Calculated properties

[GGA-PBEsol] ZrSb(010) slab (space group Cmcm, #63), 5.2 Å film: workfunction = 4.48 eV
[HISS] Al5Co4Mn(110) slab (space group P4/mmm, #123), 8.0 Å film (remark: doubtful): workfunction = 4.61 eV